Calculations on a neutral Pd interstitial in Sr2PdO3 (Immm) (30-atom cell, from the pure elements) with MACE-MPA-0+D3(BJ) (machine-learned potential) yield a formation energy of 2.95 eV.
Calculations on a neutral molybdenum vacancy in hexagonal AlCMoNb (#187) (32-site supercell, all Δμ = 0 relative to the elemental phases) with GGA-PBE yield a formation energy of 2.08 eV.
Calculations on a neutral aluminum vacancy in orthorhombic AlN₂Sc (#33) (32-site supercell, all Δμ = 0 relative to the elemental phases) with DFT-LDA (remark: doubtful: it includes the strain energy of another functional's geometry) yield a formation energy of 9.80 eV.
Calculations on a neutral germanium self-interstitial in trigonal Ge₆SiSn (#156) (32-site supercell, all Δμ = 0 relative to the elemental phases) with GGA-PBEsol yield a formation energy of 2.09 eV.
With r²SCAN, we obtain for a neutral titanium-on-bromine antisite defect in alpha-Br₃Ti (in the titanium-rich limit, using a cell of 32 atoms) (remark: doubtful: it includes the strain energy of another functional's geometry) a formation energy of 0.01 eV.
Calculations on a neutral lithium vacancy in tetragonal LiO₂Ti (#141) (32-site supercell, all Δμ = 0 relative to the elemental phases) with GGA-PBE yield a formation energy of 1.48 eV.
With r²SCAN, we obtain for a neutral titanium vacancy in orthorhombic Al₁₂NbTaTi₂ (#47) (32-site supercell, all Δμ = 0 relative to the elemental phases) a formation energy of 2.98 eV.
With r²SCAN, we obtain for a neutral Ta-on-Al antisite (site 2 of 5) in TaWAl10 (P312) (36-atom cell, from the pure elements) a formation energy of -0.44 eV.
Calculations on a neutral lithium interstitial defect in trigonal Pb₂Se₃Sn (#164) (24-site supercell, all Δμ = 0 relative to the elemental phases) with MACE-MPA-0 (machine-learned potential) yield a formation energy of -0.61 eV.
Calculations on a neutral cadmium vacancy in CdCl2-type Br₂Cd (#166) (in the bromine-rich limit, using a cell of 36 atoms) with r2SCAN+D3(BJ) (remark: doubtful: it includes the strain energy of another functional's geometry) yield a formation energy of 1.61 eV.
With GGA-PBE, we obtain for a neutral magnesium vacancy in monoclinic Cu₂MgO₄ (#15) (28-site supercell, all Δμ = 0 relative to the elemental phases) a formation energy of 8.38 eV.
With MACE-MPA-0 (machine-learned potential), we obtain for the neutral vacancy in face-centered cubic Ru (27-site supercell, all Δμ = 0 relative to the elemental phases) a formation energy of 2.69 eV.
With GGA-PBE, we obtain for a neutral zirconium vacancy in AuBe5-type Cu₅Zr (in the zirconium-rich limit, using a cell of 24 atoms) (remark: doubtful: it includes the strain energy of another functional's geometry) a formation energy of 3.07 eV.
Calculations on a neutral yttrium vacancy in half-Heusler PdSbY (24-site supercell, all Δμ = 0 relative to the elemental phases) with MACE-MPA-0 (machine-learned potential) yield a formation energy of 3.96 eV.
With SCAN, we obtain for a neutral carbon-on-silicon antisite defect (3-fold site) in monoclinic C₅Ge₅Si₂ (#6) (24-site supercell, all Δμ = 0 relative to the elemental phases) (remark: doubtful: it includes the strain energy of another functional's geometry) a formation energy of 3.76 eV.
With PET-OMat-S (machine-learned potential), we obtain for a neutral selenium self-interstitial in rock salt SeSr (in the selenium-rich limit, using a cell of 32 atoms) a formation energy of 1.94 eV.